Computed values

When the gas-phase reaction Cu(P(CH3)3)Cp → CuCp + P(CH3)3 is calculated with a collision-limit estimate on CCSD(T)//PBE0-D3(BJ) with Lindemann falloff (remark: not checked against measurements), the decadic logarithm of the maximum rate coefficient in s⁻¹ at 300 °C in 100 Pa of N2 is -3.6.
We ran a collision-limit estimate on CCSD(T)//PBE0-D3(BJ) with Lindemann falloff on the gas-phase reaction Ir(Me-amd)(CO)2 → Ir(CO)2 + Me-amd (Me-amd: N,N'-dimethylacetamidinate) (remark: not checked against measurements; spin-orbit coupling is treated only roughly; the program warned about an electronic state) and found that its decadic logarithm of the maximum rate coefficient in s⁻¹ at 300 °C in 100 Pa of N2 is -19.4.
When the gas-phase reaction CF2C(OH)CHC(CF3)OH → CF2C(O)CHC(CF3)OH + H is calculated with a collision-limit estimate on PBE0-D3(BJ) with Lindemann falloff (remark: not checked against measurements), the decadic logarithm of the maximum rate coefficient in s⁻¹ at 300 °C in 100 Pa of N2 is -9.0.